r2SCAN+rVV10 gives Y₃GeSe₂ [No. 71] a density of 5.65 g/cm^3, an energy above the convex hull of competing phases of -8 meV/atom, a cohesion energy of 5.59 eV/atom and an electronic DOS g(EF) of 0.27 per eV per atom.
r²SCAN predicts that a (101̄7) slab of NaSbSe₂ [No. 166] has a surface energy γ of 0.27 J/m^2.
the Wannier-Mott model (on r2SCAN's masses and permittivity) gives GaSeCl [No. 156] a Wannier–Mott exciton Rydberg energy Ry* of 0.097 eV and a Wannier-Mott exciton radius of 16.0 Å.
r²SCAN predicts that WMn₂ [No. 194] has an average C_abs/V of a small sphere in water (λ = 400–700 nm) of 9.0 μm² per μm³.